Simulation summary

r²SCAN gives β-NaTiO(PO4) a me* of 14.00 m0.
r2SCAN+U predicts that Ba2PrUO6 (space group No. 87) has a me* of 2.30 m0.
r2SCAN+rVV10 gives LiBaLaTe3 (space group No. 63) a me* of 0.51 m0.
r²SCAN predicts that Nd3GaO6 (space group No. 36) has a me* of 0.51 m0.
r2SCAN+U+rVV10 gives KTl2VCl5 (space group No. 71) a me* of 1.90 m0.
r2SCAN+rVV10 gives C2H6N6 (space group No. 14) a me* of 18.00 m0.
r2SCAN+rVV10 gives Sr2PbTe3 (space group No. 71) a me* of 0.19 m0.
r²SCAN gives Cs3Ir2O6 (space group R-3) a me* of 7.00 m0.
r²SCAN predicts that MoFe2P12 (space group No. 60) has a me* of 0.66 m0.
r²SCAN predicts that K2UO2S2 (space group No. 12) has a me* of 9.10 m0.
r2SCAN+rVV10 predicts that ThPoO (space group No. 129) has a me* of 0.49 m0.
r2SCAN+rVV10 predicts that K2CaYbBi2 (space group No. 115) has a me* of 0.40 m0.
r²SCAN gives Sr2NdCu2GaO7 (space group No. 46) a me* of 0.99 m0.
r²SCAN gives Li14Mn2Se9 (space group No. 147) a me* of 1.10 m0.
r²SCAN gives Ca2PbNpO6 (space group No. 146) a me* of 44.00 m0.
r2SCAN+U gives LiCrO2 (space group No. 227) a me* of 7.20 m0.
r²SCAN gives LaBiO2S (space group P3m1) a me* of 0.65 m0.
r²SCAN gives BeCdSi2P4 (space group No. 82) a me* of 0.46 m0.
r2SCAN+rVV10 predicts that BaCaZnTe3 (space group No. 63) has a me* of 0.38 m0.
r²SCAN gives AgCrTiS4 (space group No. 10) a me* of 0.63 m0.
r2SCAN+U predicts that FeAlO3 (space group No. 33) has a me* of 15.00 m0.
r²SCAN gives Ca2CeHfAs4 (space group No. 10) a me* of 0.61 m0.
r²SCAN predicts that LiThPdIn (space group No. 216) has a me* of 0.42 m0.
r²SCAN gives CaSiO3 (space group P21/c) a me* of 0.48 m0.